Calculated properties

Q: What does B3LYP give for Na<sub>2</sub>CuCaYS<sub>4</sub> (No. 111) (remark: doubtful: it includes the strain energy of another functional's geometry)?
A: The energy of mixing ΔE<sub>mix</sub> (reference states: Na<sub>3</sub>CaYS<sub>4</sub> and Cu<sub>3</sub>CaYS<sub>4</sub>, both in space group P-43m) is -10.14 meV atom⁻¹.